Calculated properties

compound & space group & case & method & remark & result \\
\hline
BN & - & nanosheet, +0.75% in-plane biaxial strain & PBEsol & - & energy relative to the unstrained cell 3.244 meV/atom; mean in-plane stress, positive in tension 2.606 N/m \\
Ga3AlN4 & P-43m & +3% biaxial strain in the (110) plane, other dimensions held & GFN1-xTB (tight binding) & - & energy relative to the unstrained cell 15.56 meV/atom; mean in-plane stress, positive in tension 6.083 GPa \\
Ba₂SnTiO₆ & Fm3̄m & -1% [110] uniaxial strain & rigid-ion Morse (force field) & - & energy relative to the unstrained cell 1.015 meV/atom; uniaxial stress, positive in tension -2.432 GPa \\
rhodplumsite (Rh₃Pb₂S₂) & - & -2% (0001) biaxial strain & MACE-MPA-0 (machine-learned potential) & - & energy relative to the unstrained cell 8.983 meV/atom; mean in-plane stress, positive in tension -3.900 GPa \\
SnSiO₄ & P2 & +1% (001) biaxial strain & rigid-ion Morse (force field) & - & energy relative to the unstrained cell 0.292 meV/atom; mean in-plane stress, positive in tension 0.283 GPa \\
Bi₅SbTe₆ & P3m1 & -0.75% (0001) biaxial strain & GFN1-xTB (tight binding) & - & energy relative to the unstrained cell 0.608 meV/atom; mean in-plane stress, positive in tension -0.444 GPa \\
Sn2GeSi5 & R3m & +2% biaxial strain in the (100) plane, other dimensions held & GFN1-xTB (tight binding) & - & energy relative to the unstrained cell 9.564 meV/atom; mean in-plane stress, positive in tension 2.959 GPa \\
NaMnH3 & Pm-3m & +1.5% biaxial strain in the (111) plane & PBE & not the ground state; doubtful: it includes the strain energy of another functional's geometry & energy relative to the unstrained cell -1.651 meV/atom \\
thiogallate-type CdAl₂S₄ & - & +2.4% (110) biaxial strain & PET-MAD-S 1.6 (machine-learned potential) & - & energy relative to the unstrained cell 7.263 meV/atom; mean in-plane stress, positive in tension 2.069 GPa \\
2H-CrSe₂ & - & -1% (0001) biaxial strain & r2SCAN+rVV10 & - & energy relative to the unstrained cell 2.636 meV/atom; mean in-plane stress, positive in tension -2.223 GPa \\
Ge5Si3 & R3m & +3% biaxial strain in the (0001) plane & PET-OMat-S (machine-learned potential) & - & energy relative to the unstrained cell 19.48 meV/atom; mean in-plane stress, positive in tension 4.343 GPa \\
wurtzite GaN & P63mc & +2% biaxial strain in the (0001) plane & Tersoff (force field) & - & energy relative to the unstrained cell 11.67 meV/atom; mean in-plane stress, positive in tension 8.015 GPa \\